Crystal; Symmetry; System; Theory; Remark; Result; measured
ZnAs2F12; No. 2; atomically thin sheet, 1 layer; PET-MAD-S 1.6+D3(BJ) (machine-learned potential); -; cleavage energy 0.23 J m⁻²; -
NiAs-type CoSb; -; (11-20) slab, 9.6 Å film; DFT-PBEsol; -; work function 4.76 eV; -
La3IrPd2Sn3; No. 189; -; DFT-PBEsol; -; "elastic tensor component C33 166.6 GPa; elastic tensor component C44 52.92 GPa; Poisson's ratio (Voigt–Reuss–Hill average) 0.299; longitudinal sound speed in the polycrystalline material 4.156 km s⁻¹; vt (polycrystal) 2.227 km s⁻¹; Debye temperature derived from elastic moduli 260.7 K"; -
Mg2Pd5Al; No. 55; (100) slab, 5.4 Å film; vdW-DF2; -; work function 4.39 eV; -
Ba3SrCa4Bi4S2; No. 38; -; hybrid DFT (HSE06); -; formation energy per atom -1.45 eV atom⁻¹; -
In4AlGaAs4Sb2; C2/m; -; hybrid DFT (HSE06); -; calculated E_gap 0.00 eV; -
Rh2Ge; No. 62; (100) slab, 8.1 Å film; DFT (r2SCAN); -; work function 4.53 eV; -
RbCl2F; No. 123; neutral F vacancy, 32-atom cell; DFT-PBEsol; -; "total spin magnetic moment of the cell 1 μ_B; maximum atom-resolved spin moment 0.458 μ_B"; -
Ti2TaCu6; P6/mmm; Li substituting for Cu, 5.56% Li; DFT (r2SCAN); -; electronic DOS in a window of about ±0.4 eV centered on the Fermi energy 0.547 states/eV per atom; -
Y2Ir4CuP3; P-4m2; -; hybrid DFT (HSE06); -; electronic DOS in a window of about ±0.4 eV centered on the Fermi energy 0.222 states/eV per atom; -
LaPtAs; No. 194; neutral La vacancy, 24-atom cell, from the pure elements; MACE-MPA-0 (machine-learned potential); -; formation enthalpy 4.54 eV; -
LaIrSn3; No. 107; -; r²SCAN+SOC; -; formation energy per atom -0.62 eV atom⁻¹; -
Cs2TcF6; No. 164; neutral F interstitial, 27-atom cell, from the pure elements; DFT (r2SCAN); -; formation enthalpy -2.24 eV; -
LaAgCuGe2; I-4m2; -; DFT (r2SCAN); -; "lattice parameter along the a axis 4.299 Å; unit cell dimension c 10.59 Å"; -
MgZnO2; No. 115; (100) slab, 4.9 Å film; PBEsol+D3(BJ); -; valence band maximum below the vacuum level 5.51 eV; -
Cd2ZnTe3; No. 9; (010) slab, 13.5 Å film; DFT (r2SCAN); -; calculated direct gap Eg,dir 1.769 eV; -
Sr2H3B5O11; C2; neutral H vacancy (2-fold site), 42-atom cell; hybrid DFT (HSE06); -; "calculated widest band gap in the vicinity of the Fermi level 3.764 eV; calculated HOMO-LUMO gap 3.764 eV; total spin magnetic moment of the cell 1 μ_B; maximum atom-resolved spin moment 0.687 μ_B"; -
Ta2VO6; P42/mnm; -; r²SCAN+rVV10; not the ground state; maximum atom-resolved spin moment 2.194 μ_B; -
MgNi2Ga; P4/mmm; -; MS-PBEl; doubtful: it includes the strain energy of another functional's geometry; formation energy per atom -0.32 eV atom⁻¹; -
Ti3In2; No. 166; -; DFT-PBEsol; -; "electronic DOS in a window of about ±0.2 eV centered on the Fermi energy 0.976 states/eV per atom; spin polarization near EF -28.30 %; shear modulus (VRH average) 37.83 GPa; Young's modulus (Voigt–Reuss–Hill average) 101.7 GPa; elastic tensor component C11 194.2 GPa; elastic tensor component C12 92.57 GPa"; -
Al3N2As; No. 119; under -0.75% of biaxial strain in the (001) plane (on the ordered crystal's own axes); DFT (r2SCAN); -; electronic DOS in a window of about ±0.4 eV centered on the Fermi energy 0.075 states/eV per atom; -
CaLaN4; No. 5; neutral La vacancy, 24-atom cell, from the pure elements; DFT-PBEsol; -; formation enthalpy 4.34 eV; -
KNa4I5; No. 71; (100) slab, 9.2 Å film; TASK; -; valence band maximum below the vacuum level 5.93 eV; -
Co2Cu5Al; No. 166; -; SevenNet-l3i5 (machine-learned potential); -; "shear modulus (VRH average) 54.36 GPa; Young's modulus (Voigt–Reuss–Hill average) 148.7 GPa; elastic tensor component C11 277.2 GPa; elastic tensor component C12 150.5 GPa; elastic tensor component C13 123.2 GPa; elastic tensor component C33 334.1 GPa"; -
SrLa2O4; No. 227; S at the O position, 1 in 16; hybrid DFT (HSE06); -; "calculated widest band gap in the vicinity of the Fermi level 4.570 eV; calculated HOMO-LUMO gap 4.570 eV"; -
IrSn2; No. 225; vanadium at the Sn position, 1 in 16; DFT (LDA); -; electronic DOS in a window of about ±0.4 eV centered on the Fermi energy 0.446 states/eV per atom; -
VCdI4; No. 12; -; rVV10; -; bulk modulus 22 GPa; -
Ti4CrGe3; I4/mcm; -; DFT-PBEsol; -; "electronic DOS in a window of about ±0.4 eV centered on the Fermi energy 0.808 states/eV per atom; shear modulus (VRH average) 80.87 GPa; Young's modulus (Voigt–Reuss–Hill average) 207.7 GPa; elastic tensor component C11 307.5 GPa; elastic tensor component C12 112.7 GPa; elastic tensor component C13 72.49 GPa"; -
CrB-type TiB; -; -; DFT (r2SCAN); -; formation energy per atom -0.90 eV atom⁻¹; TiB (Pnma): formation enthalpy -38.3 kcal/mol, or -0.83 eV/atom (298 K, high-temperature equilibrium)
L12 VPd3; -; -; DFT (r2SCAN); -; "electronic DOS in a window of about ±0.4 eV centered on the Fermi energy 0.902 states/eV per atom; spin polarization near EF 54.11 %; maximum atom-resolved spin moment 1.773 μ_B"; -
HgBi2; P-3m1; (10-10) surface, 7.8 Å film; r²SCAN+D3(BJ)+SOC; -; work function 4.01 eV; -
La3Pd5Si; C2/m; Pt substituting for Pd (12-fold site), 1 in 20; DFT (r2SCAN); -; electronic DOS in a window of about ±0.4 eV centered on the Fermi energy 0.481 states/eV per atom; -